Computed values

Crystal & Case & Method & Remark & Reaction rate per bond at 25 °C in equilibrium with a gas reservoir at 1 bar (log10 of the value in s⁻¹) \\
\hline
hydrogen-free silicon oxycarbide glass with 9 atomic percent carbon (simulated as Si$_{42}$C$_{10}$O$_{64}$) & reaction Si-O + NH3 → Si-NH2 + H-O of one molecule with one Si-O bond, site selected as typical, Si–O distance 1.66 Å, first shell of 3 O and 1 C for the attacked Si and 2 Si for the leaving O, Si–O–Si = 129° & transition-state theory on r2SCAN+rVV10 & not checked against measurements; the glass is a bond-switching model; other bonds change too; may be several orders of magnitude too high; no tunnelling or back reaction & -21.5 \\
Zn$_2$SiO$_4$ in non-crystalline form & reaction Si-O + HF → Si-F + H-O of one molecule with one Si-O bond, for a representative 1.63 Å bond between the Si under attack (bound to 4 O) and the leaving-group O (bound to 1 Si and 2 Zn, at 122° and 129° to the bond) & transition-state theory on r2SCAN+rVV10 & not checked against measurements; a learned potential made the glass; other bonds change too; may be several orders of magnitude too high; the search is unsure in glasses with a metal; rough, as the saddle's unstable mode wasn't resolved; a higher saddle may lie on the way; no tunnelling or back reaction & -17.6 \\
amorphous fluorinated silicon oxide (SiOF) with 7 at.% fluorine (simulation cell Si$_{36}$F$_8$O$_{68}$) & reaction Si-O + NH3 → Si-NH2 + H-O of one molecule with one Si-O bond, one 1.63 Å bond screened for low saddle-point and product energies, nearest neighbours 4 O for the attacked Si and 2 Si for the leaving O, whose bond angle is 123° & transition-state theory on r2SCAN+rVV10 & not checked against measurements; the glass is a bond-switching model; other bonds change too; may be several orders of magnitude too high; no tunnelling or back reaction & -3.0 \\
amorphous TiSi2O6 & reaction Ti-O + H2O → Ti-OH + H-O of one molecule with one Ti-O bond, at one 1.75 Å bond picked for a low transition state, with the attacked Ti bonded to 4 O, and the leaving O to 2 Ti at an angle of 99° to the bond & transition-state theory on r2SCAN+rVV10 & not checked against measurements; a learned potential made the glass; other bonds change too; may be several orders of magnitude too high; the search is unsure in glasses with a metal; the attacked bond doesn't fully break; counted from a lower form of the glass; no tunnelling or back reaction & -1.8 \\